First-principles data

| crystal | space group | method | calculated band gap [eV] |
|---|---|---|---|
| C2HN3 | Cmc21 | DFT-r2SCAN | 5.0 |
| Tl2ZnSnSe4 | P42/mcm | DFT-HSE06 | 0.6 |
| orthorhombic N2 O1 Sn1 Zn2 | Cmc2$_1$, orthorhombic | DFT-HSE06 | 1.6 |
| orthorhombic Cs2 Cu1 Sb1 | Cmcm, orthorhombic | HSEsol | 1.4 |